L12 MnNi3 (Pm-3m, #221), transition: Curie | r²SCAN linear response, Monte Carlo | T_C from linear-response J_ij: 1527 K; vs lab value: Curie temperature 750 K (ordered)
Fe4BAs2 (I4/mcm, #140), transition: Curie | r²SCAN linear response, Monte Carlo | T_C from linear-response J_ij: 1281 K
TaMnCo2Sb2 (I-42d), transition: Curie | r²SCAN linear response, Monte Carlo | T_C from linear-response J_ij: 512 K